NbOS [Cmmm] / SevenNet-0 (machine-learned potential) / heat of formation: -1.68 eV atom⁻¹
In2GaTe3 [P-3m1] / PBEsol (remark: doubtful) / electronic DOS in a window of about ±0.2 eV centered on the Fermi energy: 0.383 states/eV per atom
Sr2Si [Fm-3m], on the lattice of Ca2Si / r2SCAN / mean distance to the closest neighbouring atom: 3.103 Å / mean Sr-site bond distance (CN = 4): 3.103 Å
IrNiGe [Pmn2$_{1}$, orthorhombic] / PBEsol / electronic DOS in a window of about ±0.4 eV centered on the Fermi energy: 0.570 states/eV per atom